DFT results

Compound  Symmetry  Case  Method  Remark  Result
conversion of one Mo(C6H6)2(g) with 6 HCHO(g) to Mo(s), releasing 6 C2H2(g), 6 CO(g) and 6 H2(g)  -  -  rev-vdW-DF2  this method missed its lab check, putting depositions too far uphill  ΔE_elec of reaction 15.29 eV; reaction free energy at 200 °C with each gas at 1 bar 5.89 eV; reaction free energy at 300 °C with each gas at 1 bar 4.25 eV; reaction free energy at 400 °C with each gas at 1 bar 2.59 eV
diamond cubic silicon  Fd-3m, no. 227  substitutional indium impurity neighboring a substitutional boron impurity, charge 0, atom: Si with 3 Si at 2.33 to 2.36 Å and 1 In at 2.54 Å, 2.5 Å from the defect  r²SCAN ΔSCF  such values missed their lab check; the ground state's spin is unsure; one k-point can split like atoms by about 0.3 eV; the frozen core may make Si's shifts 10 to 20% too large  Si 2p core-level shift relative to the perfect crystal -0.59 eV; initial-state contribution to the Si 2p core-level shift relative to the perfect crystal -0.49 eV; screening contribution to the Si 2p binding-energy shift with respect to the pristine crystal -0.10 eV
(100) slab in vacuum with 6 cation layers cleaved from bulk α-PbO2-type TiO2 (space group Pbcn)  -  indexed with a = 4.5 Å, b = 5.5 Å, c = 4.9 Å, no adsorbates  r²SCAN+rVV10  not checked against measurements  mean cation–O bond length for 2-coordinate O at the surface 1.82 Å; average Bader charge of 2-fold coordinated surface O -1.04 e; mean cation–O bond length for 3-coordinate O at the surface 1.96 Å; average Bader charge of 3-fold coordinated surface O -1.19 e
Ni(CH2CHCH2) adsorbed on Al/Ni-terminated NiAl(110)  -  -  rev-vdW-DF2  -  Bader net charge Q_ads -0.60 e; Δφ on adsorption at 0.94 nm² per adsorbate -0.45 eV; highest harmonic vibrational frequency of the adsorbate 3113 cm^-1